{"formula": "BiInS3", "sg": "R3m", "xc": "WC", "hole effective mass m_h* harmonically averaged over directions [m_e]": 0.811}
{"formula": "LaInHgS3", "sg": "Cmcm", "case": "ε_[100] = -0.5%, uniaxial", "xc": "r²SCAN", "hole effective mass m_h* harmonically averaged over directions [m_e]": 0.496, "strain energy [meV per atom]": 0.076, "uniaxial stress σ (positive in tension) [GPa]": -0.153}
{"formula": "SrTa2O6", "sg": "P4/mmm", "xc": "r²SCAN", "remark": "doubtful", "hole effective mass m_h* harmonically averaged over directions [m_e]": 1.441}
{"formula": "Li4LuSc3Te8", "sg": "C2/m", "xc": "r²SCAN", "hole effective mass m_h* harmonically averaged over directions [m_e]": 0.267}
{"formula": "CaCu2SiSe3Te", "sg": "Ama2", "xc": "PBEsol", "remark": "doubtful", "hole effective mass m_h* harmonically averaged over directions [m_e]": 0.314}
{"formula": "chalcopyrite LiGaTe2", "sg": "I-42d", "xc": "GLLB-SC", "hole effective mass m_h* harmonically averaged over directions [m_e]": 0.397}
{"formula": "ZnAl2O4 spinel", "sg": "Fd-3m", "case": "+3.6% biaxial strain in the (111) plane, other dimensions held", "xc": "PBEsol", "hole effective mass m_h* harmonically averaged over directions [m_e]": 0.830, "strain energy [meV per atom]": 34.52, "mean in-plane stress (negative in compression) [GPa]": 15.22}
{"formula": "BaAl2HfO6", "sg": "I-42m", "xc": "r²SCAN", "hole effective mass m_h* harmonically averaged over directions [m_e]": 1.023}
{"formula": "Bi2S3", "sg": "P21/m", "case": "lattice parameters set to Bi2Se3 values", "xc": "r²SCAN+D4", "remark": "doubtful", "hole effective mass m_h* harmonically averaged over directions [m_e]": 1.311}
{"formula": "K2Li2HfS4", "sg": "C2/m", "case": "lattice parameters set to K2Li2HfSe4 values", "xc": "MGGAC", "remark": "doubtful", "hole effective mass m_h* harmonically averaged over directions [m_e]": 0.932}
{"formula": "Sn3As4", "sg": "P-43m", "case": "at p = 2 GPa", "xc": "LDA", "hole effective mass m_h* harmonically averaged over directions [m_e]": 0.326}
{"formula": "C5FeO5", "sg": "C2/c", "case": "at p = 1.5 GPa", "xc": "rVV10", "remark": "doubtful", "hole effective mass m_h* harmonically averaged over directions [m_e]": 5.262}
{"formula": "C18H8N4O2", "sg": "C2/m", "case": "at p = 1 GPa", "xc": "HSE06+D3(BJ)", "remark": "doubtful", "hole effective mass m_h* harmonically averaged over directions [m_e]": 1.746}
{"formula": "Mg2YBiO6", "sg": "R3", "xc": "LDA", "remark": "doubtful", "hole effective mass m_h* harmonically averaged over directions [m_e]": 3.399}
{"formula": "Cd2ZnS2Se", "sg": "Cmc21", "xc": "PBEsol", "hole effective mass m_h* harmonically averaged over directions [m_e]": 0.347}
{"formula": "In5BAlN7", "sg": "R3m", "xc": "r²SCAN", "hole effective mass m_h* harmonically averaged over directions [m_e]": 0.747}